DFT results

crystal	case	functional	remark	result
a free-standing (100) film of 4 cation layers cut from polar orthorhombic (Pca21) HfO2	polar axis c, with 2 × (O replaced by 2 F) on each face per 25 Å² cell	HSE06 on r²SCAN+rVV10 geometries	not checked against measurements; the k-mesh can miss a band edge	electron affinity (EA) based on the bulk conduction band edge, averaged over the top and bottom surfaces 4.21 eV
α-cristobalite SiO2(101) with 4.9 single silanols per nm²	etch step (*O)3Zr(OH) + HF(g) + H2O(g) → (*O)3ZrF + H2O(g) + H2O(g) (HF replacing OH, with H2O as the proton's relay; Zr in place of the reacting Si atom), 1.63 nm² cell	RPBE//r²SCAN+rVV10	r2SCAN+rVV10 missed its lab check on barriers; a barrierless path may exist; a higher saddle may lie on the way; the saddle covers only a later part of the step; the saddle may be that of another motion	E_act (measured from the beginning of the reaction pathway) 0.30 eV; ΔE_TS vs. isolated reactants -1.17 eV; ΔE_overall (maximum of later-state minus earlier-state energy, incl. desorption) 0.78 eV
2H-WS2 (P63/mmc) with Cl on 1.56% of the S sites (5.7×10²⁰ cm⁻³)	bulk layered crystal, periodic array of neutral dopants, at the undoped r2SCAN+rVV10 lattice, no spin-orbit coupling	r²SCAN on r²SCAN+rVV10 geometries	not checked against measurements	impurity scattering potential for electrons (rms matrix element times cell volume) at q = 1.14 Å⁻¹ and 0.01 eV from the conduction band edge 51 eV Å³
amorphous SiOCN with 11% H (modelled as Si40O40N18C10H14)	reaction Si-N + H2O → Si-OH + H-N of one molecule with one Si-N bond, at one 1.75 Å bond picked for a low product, with the attacked Si bonded to 2 O and 2 N, and the leaving N to 3 Si at angles of 125° and 126° to the bond	rev-vdW-DF2 on r²SCAN+rVV10 geometries	barely checked against measurements; the glass is a bond-switching model; probably about 0.2 eV too low, to judge by coupled cluster on molecules	E(TS) − E(free molecule) − E(empty glass) 1.07 eV; energy barrier relative to the most stable pre-reaction complex at the bond 1.72 eV